Calculated properties

| Formula | System | Functional | Remark | Result |
|---|---|---|---|---|
| amorphous HfO2 with 6.7×10¹⁴ OH/cm² | reaction O-H* + Hf(NMe2)4 → O-Hf(NMe2)3* + HNMe2 (Hf(NMe2)4 = tetrakis(dimethylamido)hafnium) at a full inhibitor layer of methoxytrimethylsilane (bound by SiMe3(OMe) + H* → SiC3H9* + CH4O; 2.5 per nm²), 1.19 nm² surface unit cell | r2SCAN+rVV10 | a surface atom is drawn up, over an unknown barrier; one patch of a glass that a learned potential made | Bader charge of the reacting O atom at the transition state -1.32 e; Bader charge of the reacting H atom at the transition state 0.58 e; Bader charge of the reacting Hf atom at the transition state 2.47 e; Bader charge of the reacting N atom at the transition state -1.23 e |
| OH-covered amorphous SiO2 (4.1 nm⁻²) | etch step (*O)2Si(OH)2 + HF(g) + NH3(g) → (*O)SiF(OH)2 + *OH + NH3(g) (HF breaking the Si-O back bond, with NH3 as the proton's relay), site with one Si atom initially bonded to four O atoms (1.60, 1.63, 1.64, 1.64 Å), 1.45 nm² surface cell | r2SCAN+rVV10 | one patch of a glass that a learned potential made; one site of one small amorphous model; the saddle covers only a later part of the step; the surface is metastable, as it has a lower form | Bader charge of the reacting O atom at the transition state -1.53 e; Bader charge of the reacting Si atom at the transition state 3.35 e; Bader charge of the reacting F atom at the transition state -0.88 e; Bader charge of the reacting N atom at the transition state -1.10 e |
| amorphous Al2O3 with 7.2 OH per nm² | reaction Mo(CO)6 → Mo(CO)5* + CO at a full inhibitor layer of CF3COOH (bound by CF3COOH + OH* → C2O2F3* + H2O; 3.6 per nm²), less one molecule per cell,, 1.11 nm² cell | r2SCAN+rVV10 | one patch of a glass that a learned potential made; the slab has a lower form | Bader charge of the reacting O atom at the transition state -1.44 e; Bader charge of the reacting Mo atom at the transition state 1.42 e; Bader charge of the reacting C atom at the transition state 1.14 e |
| amorphous Ta2O5 with 4.7 OH per nm² | reaction C4H12NOSi* + H2 → C4H13NOSi + H* at a full inhibitor layer of bis(dimethylamino)dimethylsilane (bound by SiMe2(NMe2)2 + H* → SiC4H12N* + C2H7N; 3.1 per nm²), 1.27 nm² cell | r2SCAN+rVV10 | an unconfirmed saddle; one patch of a glass that a learned potential made; the slab has a lower form | Bader charge of the reacting O atom at the transition state -1.45 e |
| monoclinic ZrO2(-111), hydroxylated (4.5 bridging OH per nm²) | reaction Mo(PhEt)2 → Mo(PhEt)* + PhEt (Mo(PhEt)2 = bis(ethylbenzene)molybdenum), 1.33 nm² surface unit cell | r2SCAN+rVV10 | - | Bader charge of the reacting O atom at the transition state -1.30 e; Bader charge of the reacting Mo atom at the transition state 1.12 e |
| (0001) surface of β-Si3N4 with 6.0 OH and 6.0 NH groups per square nanometre | reaction O-H* + MoO2Cl2 → O-MoO2Cl* + HCl at a full inhibitor layer of (dimethylamino)trimethylsilane (bound by SiMe3(NMe2) + H* → SiC3H9* + C2H7N; 2.0 per nm²), less one molecule per cell,, 1.50 nm² surface unit cell | r2SCAN+rVV10 | the slab has a lower form | Bader charge of the reacting O atom at the transition state -1.36 e; Bader charge of the reacting H atom at the transition state 0.52 e; Bader charge of the reacting Mo atom at the transition state 2.58 e; Bader charge of the reacting Cl atom at the transition state -0.57 e |
| clean Ru(0001) | reaction RuO4 → RuO3* + O* at a full inhibitor layer of hexanethiol (bound by HexSH → C6H13S* + ½ H2; 5.7 per nm²), less one molecule per cell,, 1.57 nm² surface unit cell | r2SCAN+rVV10 | an unconfirmed saddle | Bader charge of the reacting O atom at the transition state -0.90 e |
| amorphous WO3 with 4.1 OH per nm² (a model of tungsten's native oxide) | reaction O-H* + MoO2Br2 → O-MoO2Br* + HBr, 1.46 nm² cell | r2SCAN+rVV10 | one patch of a glass that a learned potential made | Bader charge of the reacting O atom at the transition state -1.11 e; Bader charge of the reacting H atom at the transition state 0.37 e; Bader charge of the reacting Mo atom at the transition state 2.54 e; Bader charge of the reacting Br atom at the transition state -0.37 e |
| clean W(110) | reaction [C5H7O2]* + Mo(MeCp)(CO)2(NO) → [C5H7O2]Mo(MeCp)(CO)(NO)* + CO (Mo(MeCp)(CO)2(NO) = dicarbonyl(methylcyclopentadienyl)(nitrosyl)molybdenum) at a full inhibitor layer of acetylacetone (enol) (bound by Hacac → C5H7O2* + ½ H2; 2.7 per nm²), 1.48 nm² surface unit cell | r2SCAN+rVV10 | a spectator ligand has slipped on or left its metal; an unconfirmed saddle | Bader charge of the reacting O atom at the transition state -1.21 e; Bader charge of the reacting Mo atom at the transition state 1.59 e; Bader charge of the reacting C atom at the transition state -0.09 e |